CuAsSe in Pnma, no. 62, (100)-oriented surface, film thickness 17.4 Å by GGA-PBEsol => density of states within about 0.2 eV of the Fermi level 0.117 states/eV per atom
Nb₅Pd₂ in I4/mmm, no. 139, (100)-oriented surface, film thickness 4.9 Å by GGA-PBEsol => density of states within about 0.2 eV of the Fermi level 0.835 states/eV per atom
BaRhIrSn₂ in P4/nmm, no. 129, (100)-oriented surface, film thickness 9.2 Å by HSE06 hybrid DFT => density of states within about 0.2 eV of the Fermi level 0.452 states/eV per atom
TiMnRuAl in F4̄3m, no. 216 by GGA-PBEsol => density of states within about 0.2 eV of the Fermi level 1.009 states/eV per atom, mean Fermi velocity 1.735 10⁵ m/s, spin polarisation near the Fermi level -91.05 %, shear modulus (Hill average) 88.86 GPa, Young's modulus (Hill average) 231.2 GPa, elastic constant C11 276.2 GPa
Pd2Au in C2/c, (001) surface, 11.6 Å film by r2SCAN meta-GGA => density of states within about 0.2 eV of the Fermi level 1.661 states/eV per atom
BaNiSnGe₂ in I4mm, no. 107, (100)-oriented surface, film thickness 9.1 Å by GGA-PBEsol (remark: doubtful) => density of states within about 0.2 eV of the Fermi level 0.440 states/eV per atom
Zr₄CuC₂N in R3̄m, no. 166, (112̄0)-oriented surface, film thickness 6.6 Å by SOGGA => density of states within about 0.2 eV of the Fermi level 0.529 states/eV per atom
CuO₂Br, (112̄0) thin film, roughly 9 angstroms thick, using the ordered phase's crystallographic axes, outermost copper atoms replaced by nickel by HSE06 hybrid DFT => density of states within about 0.2 eV of the Fermi level 0.234 states/eV per atom, spin polarisation near the Fermi level -2.57 %, largest spin moment on one atom 1.295 μB
Mg6La2Ge3 in P-62m, (10-10) surface, 7.1 Å film by r2SCAN meta-GGA (remark: doubtful) => density of states within about 0.2 eV of the Fermi level 0.361 states/eV per atom
CaZn₄Al₂ in I4/mmm, no. 139, (101)-oriented surface, film thickness 8.2 Å by GGA-PBEsol (remark: doubtful) => density of states within about 0.2 eV of the Fermi level 0.423 states/eV per atom
TiTaMoIr, (110) thin film, ca. 9 Å thick, outermost iridium exchanged for cobalt by HSE06 hybrid DFT => density of states within about 0.2 eV of the Fermi level 0.476 states/eV per atom
Hf₂Zr₂NbN₅ in I4mm, no. 107, (110)-oriented surface, film thickness 6.7 Å by GGA-PBEsol => density of states within about 0.2 eV of the Fermi level 0.350 states/eV per atom
Pd2AgSn4 in R-3m by HISS (remark: doubtful) => density of states within about 0.2 eV of the Fermi level 0.309 states/eV per atom
SrAg4Ge2 in Cmmm, (100) surface, 6.6 Å film by HISS => density of states within about 0.2 eV of the Fermi level 0.365 states/eV per atom
Ir₂Si in Fm3̄m, no. 225 by r2SCAN meta-GGA => density of states within about 0.2 eV of the Fermi level 0.796 states/eV per atom, mean Fermi velocity 6.666 10⁵ m/s
CoAl in P3m1, no. 156, (112̄0)-oriented surface, film thickness 5.3 Å by r2SCAN meta-GGA (remark: doubtful) => density of states within about 0.2 eV of the Fermi level 0.457 states/eV per atom, spin polarisation near the Fermi level -36.57 %